Simulation summary

Within r2SCAN meta-GGA, a (22-1) slab of VCrSi4 (P2) is found to have a surface energy of 2.00 J/m².
Within r2SCAN+rVV10, a (01-18) slab of CuPt-ordered GaAs0.5P0.5 is found to have a surface energy of 0.94 J/m².
Within r2SCAN+rVV10, a (100) slab of BaSnS3 (P21/c) is found to have a surface energy of 0.34 J/m².
Within r2SCAN meta-GGA, a (130) slab of Hf2ZnN (Cmcm) is found to have a surface energy of 1.95 J/m².